Simulation summary

When a silver atom occupying a zirconium lattice site (Ag_Zr) in monoclinic ZrO2 (charge -2, spin 1/2, about C1 symmetry, nucleus: Zr with 7 O at 1.97 to 2.28 Å, 3.84 Å from the atom with the most spin) is calculated with r2SCAN on HSE06 geometries (remark: hardly checked against measurements for such a metal; the isotropic part lacks core polarization; in a test radical the isotropic part was over 25% off the all-electron value), the axial ⁹¹Zr hyperfine coupling b (A∥ = a + 2b) is -1.28 MHz.